| crystal | space group | system | theory | remark | work function φ [eV] |
|---|---|---|---|---|---|
| LaAg3Sb2 | P-3m1 | (10-10) surface, 4.0 Å film | mBEEF | - | 3.96 |
| Y3AuZn2 | P-3m1 | (10-10) surface, slab thickness = 13.0 Å | HSE12 | - | 3.44 |
| VCr | Imma | (110) surface, 3.5 Å film | LDA | doubtful | 4.10 |
| MgRuRhSi | F-43m | (110) surface, slab thickness = 10.5 Å | HSE06 | - | 4.26 |